Task: estimate the HSE06 hybrid DFT result for V_B-C_B in h-BN (at the measured lattice, charge 0, spin 1, about Cs symmetry, nucleus: B with 3 N at 1.40 to 1.46 Å, 1.4 Å from the atom with the most spin) (remark: not fully relaxed; in a test radical the isotropic part was over 25% off the all-electron value).
Answer: isotropic hyperfine parameter a for ¹¹B -4.38 MHz and axial part b of the boron-11 hyperfine tensor (where A∥ = a + 2b) 3.44 MHz